DFT results

1T-HfSe2 (P-3m1), +1.5% biaxial strain in the (0001) plane | PBE+D3(BJ) | computed band-gap energy: 0.30 eV [measured: unstrained HfSe2 (CdI2 type, P-3m1): band gap = 1.13 eV (indirect, optical absorption)]
Hf3Zr2C5 (C2/m) | PET-OMat-S (machine-learned potential) | E_f: -0.97 eV per atom
ordered Hf₀.₅Zr₀.₅O₂ (#115) | LAK | computed band-gap energy: 4.93 eV
TaZn₂ (#65), +0.8% axial strain in the [001] direction | PBEsol | average volume per atom: 15.0 A^3/atom